According to PBEsol+U, Cs3VO2S2 (Imm2, #44) has an electron band mass of 1.68 m0.
According to HSE12s+SOC, the (110) surface plane of L21 Ni2CuSb (6.3 Å film) (remark: doubtful: it includes the strain energy of another functional's geometry) has a surface energy of 1.22 J m⁻².
At the DFT-r2SCAN level, YLu2ScO6 (R3, #146) shows a computed maximum gap around the Fermi energy of 4.976 eV and a computed E_LUMO − E_HOMO of 4.976 eV.
At the DFT-r2SCAN level, a neutral Al-on-Ag antisite in CoAgAl2 (Fm-3m) (32-atom cell) shows an electronic DOS in a window of about ±0.4 eV centered on the Fermi energy of 0.531 states/eV per atom.